Task: estimate the HSE06-D3//r²SCAN+rVV10 result for BuNH2 adsorbed on amorphous SiO2 with 4.1 OH per nm² (non-dissociative adsorption, θ = 0.69 nm⁻²) (remark: the same calculation in r2SCAN+rVV10 missed its lab check; one small patch, and a learned potential made the glass; the surface is metastable, as it has a lower form).
Answer: adsorbate binding energy E_b (more negative = stronger binding) -1.35 eV